Simulation summary

crystal & space group & case & functional & remark & result \\
\hline
CoSeO4·5H2O & P-1 & - & r2SCAN+rVV10 & the magnetic order is undecided & max. atomic moment 2.59 μB; μ_0M_s 0.19 T; energetic preference for ferromagnetism over the lowest-lying alternative ordering 0.0 meV per magnetic atom \\
BiSrO3 & P2_1/c & - & hybrid DFT (HSE06) & - & calculated energy gap 1.4 eV \\
CrNaF4 & P2_1/c & - & r2SCAN+U & - & formation energy -3.1 eV/atom \\
Sr3Zr2O7 & Cmcm & - & DFT (r2SCAN) & - & atomic volume 15 Å3/atom \\
BiKO2 & C2/c & - & DFT (r2SCAN) & - & incompressibility 32 GPa \\
NaKTe & Pnma & - & r2SCAN+rVV10 & - & incompressibility 20 GPa \\
Cu2MnIn & Fm-3m & - & DFT (r2SCAN) & - & formation energy -0.1 eV/atom \\
L10 PtMn & - & double counting: fixed, kelvin: 600 & r2SCAN+DMFT at 600 K with a fixed double counting & - & minimum of the magnetic-ion character at the VBM and at the CBM (DMFT, 0 if gapless or if the gap is set by a wide band) 0.00 % \\
Sn5Se6 & C2/m & - & r2SCAN+rVV10 & - & crystal density 5.96 g cm⁻³; ΔE vs. competing phases 46 meV per atom; crystal binding energy relative to isolated atoms 3.47 eV/atom; electronic DOS g(E_F) 0.33 per eV per atom \\
SnGa2GeS6 & Fdd2 & - & DD-RSH-CAM with spin-orbit coupling & - & calculated energy gap 2.6 eV \\
Ag8Ir & I4/mmm & (100) surface & DFT (r2SCAN) & - & work function φ 4.3 eV \\
Be3Mn2B2 & Cmmm & - & DFT (r2SCAN) & - & incompressibility 144 GPa \\